Computed values

Formula	Space group	System	Method	Remark	Surface energy σ [J/m²]
Ag₄Al₂Mg	No. 166	(0001) face, 20.8 Å slab	WC	doubtful: it includes the strain energy of another functional's geometry	0.79
Bi₂O₇Ti₂	No. 12	(110) face, 16.7 Å slab	LDA	doubtful: it includes the strain energy of another functional's geometry	0.77
SSe₂Te₂Zn₅	No. 119	(100) face, 6.1 Å slab	PET-OMAD-S (machine-learned potential)	-	0.38
Pd₁₃Sn₂	No. 2	(100) face, 9.0 Å slab	LDA	doubtful: it includes the strain energy of another functional's geometry	2.06